First-principles data

1. Ta2NbAsP2 in Amm2: r2SCAN+D3(BJ) density of states N(E) averaged over approximately E_F ± 0.2 eV 0.158 states/eV per atom
2. ordered CuIn0.5Ga0.5S2 in I-42m: r²SCAN electron effective mass 0.13 m₀
3. ordered Sn1.5Ge0.5C in Imm2: HSE atomic volume 19 Å3/atom
4. S5 Se5 Sn4 Zr1 in P3m1: r²SCAN (remark: doubtful: it includes the strain energy of another functional's geometry) ΔE_f -0.7 eV per atom
5. Br1 Cl1 F2 Sr2 in P4mm, on the lattice of Ba2F2ClBr: HLE16 theoretical E_gap 6.7 eV
6. Au1 Br3 Cs4 in Cmmm: GGA-PBEsol ΔE_f -1.5 eV per atom
7. Lu2 Ni1 Rh1 in P4/mmm: r²SCAN theoretical E_gap 0.0 eV
8. Al2 Fe5 in R-3m: r2SCAN-L density of states N(E) averaged over approximately E_F ± 0.2 eV 0.607 states/eV per atom, spin polarisation near the Fermi level -29.01 %, largest local magnetic moment (spin contribution) 2.395 μB
9. Au3Ag2Sn in R32: GGA-PBEsol compression modulus 132 GPa
10. Zr2InN in P63/mmc, +1.5% biaxial strain in the (0001) plane, other dimensions held: r²SCAN density of states N(E) averaged over approximately E_F ± 0.2 eV 0.426 states/eV per atom, E_strain 7.780 meV/atom, average of the two in-plane principal stresses (tension taken as positive) 4.561 GPa
11. Au1 Ca2 Sr1 in P4mm: TM density of states N(E) averaged over approximately E_F ± 0.2 eV 0.922 states/eV per atom, ⟨v_F⟩ 3.616 10⁵ m/s
12. Al1 Mo2 W1 in Ama2: HSE theoretical E_gap 0.0 eV